DFT results

| Formula | Symmetry | Functional | Result |
|---|---|---|---|
| Li2SrNb2S7 | I4/mmm | MACE-MPA-0 (machine-learned potential) | formation energy from the elements -1.1 eV atom⁻¹ |
| SnC₂O₆ | C2, no. 5 | WC | hole effective mass (harmonic mean over directions) 2.278 m0 |